First-principles data

ZrTiSi2N4O2 (space group No. 1), superlattice with 1/1 periodicity by SevenNet-l3i5 (machine-learned potential) -> volume 14.9 Å^3/atom
B4AsPSb2 (space group No. 160), superlattice with 1/1 periodicity by PET-OMAD-S (machine-learned potential) -> modulus of rigidity (Hill average) 83.32 GPa, Young's modulus (Voigt–Reuss–Hill average) 203.2 GPa, single-crystal elastic constant C11 234.6 GPa, single-crystal elastic constant C12 62.87 GPa, single-crystal elastic constant C13 57.69 GPa, single-crystal elastic constant C33 262.1 GPa